Simulation summary

When ScNi₂Pt₂Au in Imm2 (+2.4% biaxial strain parallel to (001)) is calculated with HSE06 (remark: doubtful), the strain-induced change in total energy is 14.55 meV atom⁻¹.
When WMoSSe₂Te in P3m1 (+2% biaxial strain parallel to (0001)) is calculated with r2SCAN+D3(BJ), the strain-induced change in total energy is 10.83 meV atom⁻¹ and the avg. in-plane stress (+ = tension) is 4.082 GPa.
We ran r2SCAN on Ag₉Cu₃Sn₄ in Pm (-4.5% biaxial strain parallel to (010)) (remark: doubtful) and found that its strain-induced change in total energy is 33.52 meV atom⁻¹.
We ran PET-OMat-S (machine-learned potential) on Ta₂Se₃ in P2₁/m (+3% biaxial strain parallel to (001)) and found that its strain-induced change in total energy is 10.21 meV atom⁻¹ and its avg. in-plane stress (+ = tension) is 2.414 GPa.
We ran CHGNet 0.3.0 (machine-learned potential) on HfTiSiGe in P2₁/m (+0.8% biaxial strain parallel to (001)) and found that its strain-induced change in total energy is 0.784 meV atom⁻¹ and its avg. in-plane stress (+ = tension) is 0.890 GPa.
When TiAl3-type VPt₃ (-2% uniaxial strain parallel to [001]) is calculated with SevenNet-0 (machine-learned potential), the strain-induced change in total energy is 2.143 meV atom⁻¹ and the uniaxial stress (tension positive) is -2.213 GPa.
We ran PBEsol on Sc₂In₃AlN₆ in P3m1 ((0001) biaxial strain, ε_∥ = +3.6%, ε_⊥ = 0) and found that its strain-induced change in total energy is 41.55 meV atom⁻¹ and its avg. in-plane stress (+ = tension) is 15.36 GPa.
When Mn₈CoNi₃Al₄ in P4̄3m (-0.8% uniaxial strain parallel to [110]) is calculated with SevenNet-0 (machine-learned potential), the strain-induced change in total energy is 0.092 meV atom⁻¹ and the uniaxial stress (tension positive) is -0.379 GPa.
We ran TPSS on HfGeSi₂O₈ in P3 (+1.6% biaxial strain parallel to (0001)) and found that its strain-induced change in total energy is -0.309 meV atom⁻¹ and its avg. in-plane stress (+ = tension) is 0.700 GPa.
When Zr₃IrCoNiAl₃ in P6̄ (+2.4% biaxial strain parallel to (0001)) is calculated with SevenNet-0 (machine-learned potential), the strain-induced change in total energy is 2.094 meV atom⁻¹ and the avg. in-plane stress (+ = tension) is 0.918 GPa.
We ran r2SCAN on K₄Li₂AlGaP₄ in I222 (-1.5% biaxial strain parallel to (001)) and found that its strain-induced change in total energy is 2.346 meV atom⁻¹ and its avg. in-plane stress (+ = tension) is -1.049 GPa.
We ran PET-OMAD-S (machine-learned potential) on langasite-type La₃Ga₅SnO₁₄ (-2% biaxial strain parallel to (0001)) and found that its strain-induced change in total energy is 6.718 meV atom⁻¹ and its avg. in-plane stress (+ = tension) is -4.079 GPa.
We ran PET-OMAD-S+D3(BJ) (machine-learned potential) on Ag₂TeCl₆ in R3̄ (-0.5% biaxial strain parallel to (112̄0)) and found that its strain-induced change in total energy is 0.103 meV atom⁻¹ and its avg. in-plane stress (+ = tension) is -0.152 GPa.
When A15 V₃Sn in Pm3̄n (under uniaxial strain of -3.6% in the [111] direction, other dimensions fixed) is calculated with PET-MAD-S 1.6 (machine-learned potential), the strain-induced change in total energy is 14.43 meV atom⁻¹ and the uniaxial stress (tension positive) is -8.899 GPa.
When MgZnSc₄Se₈ in F4̄3m (+1% biaxial strain parallel to (001)) is calculated with PBEsol, the strain-induced change in total energy is 0.900 meV atom⁻¹ and the avg. in-plane stress (+ = tension) is 0.625 GPa.
When Pb5HgSe6 in C2/m (-0.75% biaxial strain in the (001) plane) is calculated with PBEsol, the strain-induced change in total energy is 0.633 meV atom⁻¹ and the avg. in-plane stress (+ = tension) is -0.478 GPa.